* gas-phase dissociative electron attachment e⁻ + HfCpCl → HfCp⁻ + Cl: CCSD(T)//ωB97X-D3(BJ) (remark: not checked against measurements; a ground state's spin is unsure; spin-contaminated) thermochemical threshold energy at 0 K 4.93 eV
* alpha-quartz SiO2 (No. 154), point defect N_O, q = +1, S = 1, approximate C1 symmetry: DD-PBE0 on HSE06 geometries (remark: such values missed their lab check; HSE06, which gave the structure, may spread the hole too far; not corrected for spin contamination) zero-field splitting D (spin-spin part only) 53616 MHz, size of the zero-field splitting E (spin-spin part only) 288 MHz